MgVGe (P4/nmm), at 4 GPa
functional: HSEsol
V/N: 15.6 Å3/atom

ScRhPt2 (P4/mmm)
functional: DFT (r2SCAN)
V/N: 15.4 Å3/atom

HgMg3Se4 (P-43m)
functional: MS0
V/N: 27.0 Å3/atom

Cs3SO4Cl (P-43m)
functional: DFT (PBEsol)
V/N: 27.4 Å3/atom

Ni4BiP3Te4 (P3m1)
functional: r²SCAN+rVV10
V/N: 19.8 Å3/atom

SrSe3 (P-421m)
functional: PET-OMat-S (machine-learned potential)
V/N: 26.7 Å3/atom

HgBe3S3Se (R3m), -1% uniaxial strain along [11-20]
functional: DFT (PBEsol)
V/N: 17.2 Å3/atom

Al4N3P (P-43m), +2.25% biaxial strain in the (001) plane
functional: vdW-DF-cx
V/N: 13.1 Å3/atom